formula	symmetry	method	result
AlSiCN	Pmc2$_{1}$, No. 26	the study of doping limits (r²SCAN+rVV10, against HSE06's band edges)	E$_{pin}$(p-type) − E$_{VBM}$ 0.93 eV; E$_{CBM}$ − E$_{pin}$ for n-type doping 0.48 eV; larger of the doping-limit offsets E$_{C}$ − E$_{lim}$(n) and E$_{lim}$(p) − E$_{V}$ 0.93 eV
Li$_{2}$BaP$_{2}$ (lithium barium phosphide)	I4/mmm, No. 139	DD-r²SCANH with spin-orbit coupling	theoretical bandgap 1.04 eV